We ran r2SCAN+U on Gd2Mn2O7 [Cmc21] and found that its volume is 11 Å³/atom.

When Mg7Mo2O10 [C2] is calculated with r2SCAN+U, the shear modulus is 70 GPa and the Young's modulus is 179 GPa.

When a (111)-oriented NaLi₂Mn₄N₃S surface [P4mm] is calculated with r2SCAN (remark: perhaps lowered by a distortion), the surface energy is 0.4 J/m2.

We ran r2SCAN+rVV10 on Bi₃GaSe₆ [P2₁/m] and found that its density is 6.87 g/cm³.

We ran r2SCAN+rVV10 on a (100)-oriented SiTeSe surface [P2₁/m] and found that its surface energy is 0.1 J/m2.

We ran PBEsol on TiNbMn₄ [P6₃mc] and found that its bulk modulus is 254 GPa.

When TiV₃Pd₈ [Pmmm] is calculated with r2SCAN, the magnetic moment is 0.0 μB/atom.

We ran r2SCAN on Y₂BiSe [P6₃/mmc] and found that its volume is 28 Å³/atom.